Calculated properties

## YHfCu₄ in #123, (1 1 0) surface, 9.4 Å film
r²SCAN results
work function: 3.82 eV

## Cd₂HgS₃ in #186, V_{Cd}× defect (site 2 of 2), 36-atom cell
HSE results
remark: doubtful: the k-mesh, or the interpolation on it, may be too coarse
theoretical widest gap near the Fermi level: 1.113 eV